Calculated properties

[r2SCAN meta-GGA] NbTa3C2 (C2/m): volume = 13.9 Å³/atom
[MACE-MPA-0 (machine-learned potential)] Sn3Ag2Ni (P3m1): volume = 21.7 Å³/atom
[r2SCAN meta-GGA] CoSr2PO6 (Fm-3m): volume = 10.7 Å³/atom
[GGA-PBEsol] Cu7Pt3 (Cm): volume = 12.6 Å³/atom
[r2SCAN meta-GGA] Al3Ga3ScN7 (Cm), -4.5% uniaxial strain along [010]: volume = 11.1 Å³/atom
[r2SCAN meta-GGA] ordered Sn0.3Ge0.4Si0.3 (Imm2), -0.75% biaxial strain in the (001) plane: volume = 25.1 Å³/atom
[r2SCAN meta-GGA] Ag6Au2Fe (C2/m): volume = 17.0 Å³/atom
[PET-MAD-S 1.6 (machine-learned potential)] AlGaInAs3 (I4mm): volume = 21.6 Å³/atom
[DFT-LDA] HgAsN (P3m1): volume = 16.3 Å³/atom
[r2SCAN meta-GGA] D022-Mn3Ga (I4/mmm) (remark: not the ground state): volume = 12.9 Å³/atom
[GGA-PBEsol] Hg3Bi3Te5Se (Cm) (remark: doubtful: the cells may differ in a second way, such as a distortion that only some of them made, so their differences needn't come from the stated change): volume = 29.6 Å³/atom
[r2SCAN meta-GGA] CuNa2SbS4 (Amm2), -1.5% biaxial strain in the (001) plane: volume = 24.8 Å³/atom